First-principles data

1. monoclinic BaBi2F8 (C2/m), (001) face, half a plane of BaF2 termination above F: DFT-r2SCAN mean in-plane tensile surface stress -0.1 N/m
2. BaGe2 (Pnma), (100) surface, ending in Ba over Ge: DFT-r2SCAN mean in-plane tensile surface stress 0.5 N/m
3. trigonal BaGa2Pd2Sc (P-3m1), (0001) face, half a plane of Ba termination above PdGa: DFT-r2SCAN mean in-plane tensile surface stress 0.4 N/m
4. tetragonal As4Ba4Hf (P4_2/nmc), (210) face, Ba (out of BaAs) termination above As (out of BaAs), Ba (out of BaAs), As (out of BaAs), Ba (out of BaAs), Hf, As (out of BaAs) and BaAs: r2SCAN+rVV10 mean in-plane tensile surface stress 0.4 N/m
5. orthorhombic Ge2Mg6Si (Immm), (001) face, Mg2Ge termination above Mg2Si: DFT-r2SCAN mean in-plane tensile surface stress 0.4 N/m
6. monoclinic B4Br23Tb16 (C2/m), (001) face, Br (out of 3 Br) termination above 2 Br (out of 3 Br) and 2 Tb: r2SCAN+rVV10 mean in-plane tensile surface stress 0.0 N/m
7. LiSCN (Pnma), (100) surface, ending in S over C: DFT-r2SCAN mean in-plane tensile surface stress 0.5 N/m
8. D022 Al3V, (112) face, Al3V termination above Al3V: DFT-r2SCAN mean in-plane tensile surface stress 2.4 N/m
9. monoclinic Ge2N2Sr3 (P2_1/m), (100) face, Ge termination above Sr: DFT-r2SCAN mean in-plane tensile surface stress 0.1 N/m
10. monoclinic Cl6CsW (C2/c), (111) face, Cl termination above Cl, Cl, Cl and Cs: r2SCAN+U+rVV10 mean in-plane tensile surface stress 0.1 N/m
11. Cu2NiMn3O8 (R-3m), (10-11) surface, ending in half a plane of Mn over Cu: DFT-r2SCAN mean in-plane tensile surface stress -0.9 N/m
12. hexagonal AuMg3 (P6_3/mmc), (10-10) face, half a plane of Mg termination above Mg2Au: DFT-r2SCAN mean in-plane tensile surface stress 1.6 N/m
13. B2 AgLa, (111) face, half a plane of Ag termination above La: DFT-r2SCAN mean in-plane tensile surface stress 1.2 N/m
14. orthorhombic Ba2O5Re (Pnma), (100) face, BaO2 (out of BaReO2) termination above O, Re (out of BaReO2) and BaO: DFT-r2SCAN mean in-plane tensile surface stress 1.0 N/m
15. orthorhombic Ag4Sn4Y3 (Immm), (100) face, Ag4Sn4Y3 termination above Ag4Sn4Y3: DFT-r2SCAN mean in-plane tensile surface stress 1.1 N/m
16. κ-AlCCo3 (Pm-3m), (110) face, half a plane of Co termination above CoAlC: DFT-r2SCAN mean in-plane tensile surface stress 3.2 N/m
17. monoclinic Sn5Te6 (C2/m), (10-1) face, Sn5Te6 termination above Sn5Te6: r2SCAN+rVV10 mean in-plane tensile surface stress 0.5 N/m
18. monoclinic AgSb3Sn2 (Cc), (010) face, AgSnSb2 termination above Sn2Sb2: r2SCAN+rVV10 mean in-plane tensile surface stress 0.1 N/m
19. monoclinic SnTe4Y2 (C2/m), (20-1) face, Te termination above Y: r2SCAN+rVV10 mean in-plane tensile surface stress 0.7 N/m
20. triclinic Cl9InLiNb3 (P-1), (100) face, Li termination above In: DFT-r2SCAN mean in-plane tensile surface stress 0.1 N/m
21. orthorhombic IrTa (Pmma), (001) face, Ta termination above 2 Ir: DFT-r2SCAN mean in-plane tensile surface stress 2.5 N/m
22. orthorhombic C7H8BNO2 (P2_12_12_1), (010) face, H (out of H2N) termination above 2 H (out of H2O), C (out of CH), C2H (out of C3H2), O, CH (out of C3H2), H (out of CH), 2 C, B, H, O (out of H2O), HN (out of H2N) and C: r2SCAN+rVV10 mean in-plane tensile surface stress 0.0 N/m
23. hexagonal IrRu3Y2 (P6_3/mmc), (10-11) face, half a plane of Ir termination above YRu: DFT-r2SCAN mean in-plane tensile surface stress 2.6 N/m
24. Ta2Ru (I4/mmm), (101) surface, ending in Ta over Ru: DFT-r2SCAN mean in-plane tensile surface stress 2.8 N/m
25. tetragonal CuNi2Zn3 (P4/mmm), (101) face, NiZn termination above CuZn: DFT-r2SCAN mean in-plane tensile surface stress 1.6 N/m
26. hexagonal BPd3 (P6_322), (0001) face, half a plane of B termination above 3 Pd: DFT-r2SCAN mean in-plane tensile surface stress 1.0 N/m
27. orthorhombic Co3La2 (Cmce), (010) face, La termination above Co: DFT-r2SCAN mean in-plane tensile surface stress 0.5 N/m
28. rhombohedral CPdV2 (R-3m), (10-14) face, V termination above PdC: DFT-r2SCAN mean in-plane tensile surface stress 2.6 N/m
29. monoclinic GeNi4Si3 (P2_1/m), (012) face, GeSi3 termination above 4 Ni: DFT-r2SCAN mean in-plane tensile surface stress -0.1 N/m
30. AgMgO2 (Cmmm), (130) surface, ending in half a plane of AgMg over O: DFT-r2SCAN mean in-plane tensile surface stress 1.1 N/m
31. orthorhombic Ba2In6PdRh (Immm), (010) face, 2 In termination above Ba2RhPdIn2: DFT-r2SCAN mean in-plane tensile surface stress 0.9 N/m
32. cubic CrGa4 (Im-3m), (110) face, half a plane of Ga termination above CrGa2: DFT-r2SCAN mean in-plane tensile surface stress -0.5 N/m